With GGA-PBE, we obtain for Cs2HfTe3 in C2/m (non-spin-polarized) a calculated bandgap energy of 1.1 eV.
Calculations on CsSbF6 in F-43m with PBE0 yield a calculated bandgap energy of 9.0 eV.
With HSE, we obtain for Li2ZrP2 in P-3m1 a calculated bandgap energy of 0.1 eV.
With HSE, we obtain for Rb2AgSbCl6 in Fm-3m a calculated bandgap energy of 2.1 eV.
With r2SCAN+rVV10, we obtain for Gd3MgAu4 in Im-3m a calculated bandgap energy of 0.0 eV.
Calculations on AgCaPO4 in P3m1 with HSE yield a calculated bandgap energy of 4.2 eV.
With GGA-PBEsol, we obtain for Lu4Hf3N4S6 in Pm a calculated bandgap energy of 0.6 eV.
Calculations on Ag2MoCl6 in R-3 with r2SCAN+U+rVV10 yield a calculated bandgap energy of 0.5 eV.
Calculations on RbYbLuF6 in P3m1 with HSE yield a calculated bandgap energy of 1.8 eV.
Calculations on Sc2FeIr5B2 in P4/mbm with GGA-PBE yield a calculated bandgap energy of 0.0 eV.
With HSE, we obtain for MoIBr2 in Cmcm a calculated bandgap energy of 2.9 eV.
Experiment gives Rb2Te (phase not stated) a band gap of 3.3 eV. Calculations on Rb2Te in P63/m with r2SCAN+rVV10 yield a calculated bandgap energy of 0.9 eV.
Calculations on LiSbS2 in Pna21 with HSE yield a calculated bandgap energy of 1.0 eV.
With r²SCAN, we obtain for Hf2Si2AsTe in P4/nmm (non-spin-polarized) a calculated bandgap energy of 0.0 eV.
Calculations on LiB3O4F2 in P-4 with rev-vdW-DF2 yield a calculated bandgap energy of 6.2 eV.
Calculations on LaSc3 in P63/mmc with GGA-PBE yield a calculated bandgap energy of 0.0 eV.